First-principles data

crystal  symmetry  theory  remark  E$_{form}$ [eV atom⁻¹]
LuS2  P21/c  HSE  doubtful: it includes the strain energy of another functional's geometry  -1.8
Ag1 Au2 Cs1 Se2  No. 12  r²SCAN  -  -0.6
Fe1 P2 Ru1 Sr1  No. 119  RPA@r2SCAN  -  -0.8
Al2 Ga1 In1 P3 Sb1  No. 44  PET-OMat-S (machine-learned potential)  -  -0.3
Y3Au2Al7  R-3m  PET-MAD-S 1.6 (machine-learned potential)  -  -0.6
Au2 Cu1 In1  No. 59  optB88-vdW  doubtful: it includes the strain energy of another functional's geometry  -0.1
La2Co2PbGe3Si2  Cm  GGA-PBEsol  -  -0.6
Al5 Ni6 Si1  No. 65  MS-B86bl  doubtful: it includes the strain energy of another functional's geometry  -0.7
Co1 Si2 Zr2  No. 71  RPA@r2SCAN  -  -0.8
Ag2 Ga2 Se1 Te3  No. 42  GGA-PBEsol  -  -0.1
Mn8 N1  No. 225  r²SCAN  doubtful  -0.1
ordered Ta$_{0.75}$Nb$_{0.25}$Ru  No. 139  vdW-DF3-opt2  doubtful: it includes the strain energy of another functional's geometry  -0.3